Q: What does DFT-PBE give for C5Ta4W(100) (space group I4/m, no. 87) (3.5-Å-thick slab)?
A: The mean NN distance is 2.080 Å, the separation of the film's two opposite outermost atomic planes is 2.959 Å and the shortest interatomic distance d_min is 2.054 Å.

Task: estimate the DFT-PBEsol result for AlN2Sc(11-20) (space group P3m1, no. 156) (5.0-Å-thick slab).
Answer: mean NN distance 1.890 Å, separation of the film's two opposite outermost atomic planes 3.470 Å and shortest interatomic distance d_min 1.817 Å

Task: estimate the DFT-PBE result for BiO3Ru(11-20) (space group R3c, no. 161) (8.7-Å-thick slab).
Answer: mean NN distance 2.057 Å, separation of the film's two opposite outermost atomic planes 7.679 Å and shortest interatomic distance d_min 1.913 Å

Q: What does DFT-PBE give for Ge2O6Ti(001) (space group C2, no. 5) (17.6-Å-thick slab)?
A: The mean NN distance is 1.766 Å, the separation of the film's two opposite outermost atomic planes is 14.86 Å and the shortest interatomic distance d_min is 1.752 Å.

Task: estimate the PBE+D3(BJ) result for a nanosheet of Se2Te2VZr (space group Pm, no. 6) (2L).
Answer: mean NN distance 2.623 Å, geometric thickness (center to center of the outermost atoms) 9.763 Å and average interlayer distance d 6.290 Å

Q: What does DFT-PBE give for As2In3Sb(100) (space group Imm2, no. 44) (6.7-Å-thick slab)?
A: The mean NN distance is 2.706 Å, the separation of the film's two opposite outermost atomic planes is 5.199 Å and the shortest interatomic distance d_min is 2.656 Å.

Task: estimate the DFT-PBEsol result for CdHgS2(11-20) (space group R3m, no. 160) (6.2-Å-thick slab).
Answer: mean NN distance 2.475 Å, separation of the film's two opposite outermost atomic planes 4.486 Å and shortest interatomic distance d_min 2.448 Å

Task: estimate the DFT-PBEsol result for the (010) surface of Fe3Ni2 (space group Fmmm) (3.8 Å film).
Answer: mean NN distance 2.364 Å, separation of the film's two opposite outermost atomic planes 1.851 Å and shortest interatomic distance d_min 2.323 Å

Task: estimate the DFT-PBEsol result for O6SnSr2Ti(100) (space group I4/m, no. 87) (5.6-Å-thick slab).
Answer: mean NN distance 2.006 Å, separation of the film's two opposite outermost atomic planes 4.776 Å and shortest interatomic distance d_min 1.753 Å

Task: estimate the DFT-PBEsol result for the (100) surface of BiSbSe3 (space group Pnma) (17.4 Å film).
Answer: mean NN distance 2.717 Å, separation of the film's two opposite outermost atomic planes 16.87 Å and shortest interatomic distance d_min 2.590 Å

Task: estimate the DFT-PBEsol result for Al4InP5(11-20) (space group R3m, no. 160) (3.9-Å-thick slab).
Answer: mean NN distance 2.317 Å, separation of the film's two opposite outermost atomic planes 2.716 Å and shortest interatomic distance d_min 2.292 Å

Q: What does DFT-r2SCAN give for AlIn2P2Sb(11-20) (space group P-3m1, no. 164) (7.6-Å-thick slab)?
A: The mean NN distance is 2.552 Å, the separation of the film's two opposite outermost atomic planes is 6.680 Å and the shortest interatomic distance d_min is 2.379 Å.

Q: What does DFT-PBE give for the (0001) surface of Co2AlSi2 (space group P-3m1) (9.3 Å film)?
A: The mean NN distance is 2.318 Å, the separation of the film's two opposite outermost atomic planes is 7.687 Å and the shortest interatomic distance d_min is 2.270 Å.

Task: estimate the DFT-PBEsol result for AlAs3Ga2In3P3(010) (space group Cm, no. 8) (12.2-Å-thick slab).
Answer: mean NN distance 2.435 Å, separation of the film's two opposite outermost atomic planes 11.18 Å and shortest interatomic distance d_min 2.348 Å

Task: estimate the DFT-PBEsol result for LuNbO4(001) (space group P2/c, no. 13) (5.2-Å-thick slab).
Answer: mean NN distance 1.914 Å, separation of the film's two opposite outermost atomic planes 4.496 Å and shortest interatomic distance d_min 1.836 Å

Q: What does PBE+D3(BJ) give for a nanosheet of In6SSe2Te3 (space group Cm, no. 8) (2L)?
A: The mean NN distance is 2.721 Å, the geometric thickness (center to center of the outermost atoms) is 26.56 Å and the average interlayer distance d is 13.90 Å.

Task: estimate the DFT-PBEsol result for the (10-10) surface of AuCuSn2 (space group P-3m1) (14.7 Å film).
Answer: mean NN distance 2.638 Å, separation of the film's two opposite outermost atomic planes 13.03 Å and shortest interatomic distance d_min 2.592 Å

Q: What does rev-vdW-DF2 give for a nanosheet of 3R-MoTe2 (2L)?
A: The mean NN distance is 2.737 Å, the geometric thickness (center to center of the outermost atoms) is 10.71 Å and the average interlayer distance d is 7.079 Å.

Task: estimate the DFT-r2SCAN result for AlAsGa2Sb2(100) (space group Imm2, no. 44) (8.6-Å-thick slab).
Answer: mean NN distance 2.549 Å, separation of the film's two opposite outermost atomic planes 7.023 Å and shortest interatomic distance d_min 2.428 Å

Q: What does DFT-PBEsol give for N2SiZn(11-20) (space group R3m, no. 160) (9.2-Å-thick slab)?
A: The mean NN distance is 1.759 Å, the separation of the film's two opposite outermost atomic planes is 8.430 Å and the shortest interatomic distance d_min is 1.639 Å.

Q: What does DFT (LDA) give for α-cristobalite O2Si(001) (space group P4_12_12, no. 92) (5.2-Å-thick slab)?
A: The mean NN distance is 1.566 Å, the separation of the film's two opposite outermost atomic planes is 3.549 Å and the shortest interatomic distance d_min is 1.523 Å.

Q: What does PBE+D3(BJ) give for a nanosheet of 3R-CNb2S2 (1 layer thick)?
A: The mean NN distance is 2.329 Å, the geometric thickness (center to center of the outermost atoms) is 5.660 Å and the cell length a is 3.248 Å.

Q: What does DFT-PBEsol give for GdKO2(11-20) (space group R-3m, no. 166) (5.2-Å-thick slab)?
A: The mean NN distance is 2.345 Å, the separation of the film's two opposite outermost atomic planes is 3.726 Å and the shortest interatomic distance d_min is 2.171 Å.

Q: What does DFT-PBE give for Ba2Te3(110) (space group I4_1md, no. 109) (7.0-Å-thick slab)?
A: The mean NN distance is 3.158 Å, the separation of the film's two opposite outermost atomic planes is 5.899 Å and the shortest interatomic distance d_min is 2.789 Å.